DFT results

r²SCAN predicts that Bi/H-terminated diamond(100) has an interface energy E_int of 0.51 J m-2. r²SCAN + SOC gives Fe5Mn3 in Cmmm, orthorhombic an anisotropy constant K of 0.013 MJ/m³ and a magnetic anisotropy ΔE of 0.0010 meV per magnetic atom. r²SCAN with HSE06 band edges gives a native arsenic interstitial (As(i)) in As2O7Ti in C2/c, monoclinic (at the defect's most favorable μ limit) (remark: further charges may be stable) a formation energy at the VBM for charge state +1 of 0.41 eV. r²SCAN+rVV10 with HSE06 band edges predicts that a Sb2Te(0001)/Bi2O3(010) Schottky contact (remark: this method failed a lab check: a barrier's change between two metals on one substrate) has an electron injection barrier of 0.58 eV. r²SCAN gives AuIr4Y5 in P4/mmm, tetragonal a Vzz at the Au nucleus of 5.40 ×10²¹ V/m², an EFG asymmetry (Au) of 0.00, an absolute value of the nuclear quadrupole coupling constant of gold of 71.4 MHz and an Au NQR frequency ν_NQR (highest line) of 35.7 MHz. r²SCAN + SOC predicts that CuOSY in P4/nmm, tetragonal has a thermopower of the undoped material at 900 K assuming DOS-proportional scattering of -1063 μV/K. r²SCAN predicts that GaIrMnV in I-4m2, tetragonal has a Vzz at the Mn nucleus of 0.46 ×10²¹ V/m². r²SCAN+rVV10 predicts that Hg2PbRb2Se4 in C2/m, monoclinic has a Vzz at the Hg nucleus of 22.8 ×10²¹ V/m², an EFG asymmetry (Hg) of 0.75, an absolute value of the nuclear quadrupole coupling constant of mercury of 214 MHz and a Hg NQR frequency ν_NQR (highest line) of 116 MHz. DD-RSH-CAM gives silicon on the boron site (Si(B)) in dolomite-type B2BaO6Ti in R-3, rhombohedral (remark: further charges may be stable; The perfect crystal gains by a distortion that a defect or a carrier set off in another calculation, so it is probably unstable at 0 K, and these numbers are for the undistorted form) a donor level (1+/0) below Ec of 1.92 eV. r²SCAN predicts that the 193Ir Mössbauer spectrum of LiBi2IrO6 in P21/c has an electric quadrupole splitting at the iridium nucleus of 0.66 mm/s, a Vzz at the Ir nucleus of 3.95 ×10²¹ V/m² and an EFG asymmetry (Ir) of 0.72. r²SCAN predicts that Au2GaNb in P4/mmm, tetragonal has a Vzz at the Au nucleus of -3.04 ×10²¹ V/m², an EFG asymmetry (Au) of 0.00, an absolute value of the nuclear quadrupole coupling constant of gold of 40.2 MHz and an Au NQR frequency ν_NQR (highest line) of 20.1 MHz. r²SCAN+U gives Mo3O14P2Sr in P2_1/m, monoclinic (evaluated at temperature T = 300 K) a Γ_4ph as a percentage of Γ_total for heat-carrying phonons of 10 and a percentage of lattice thermal conductivity from wave-like tunnelling of 18.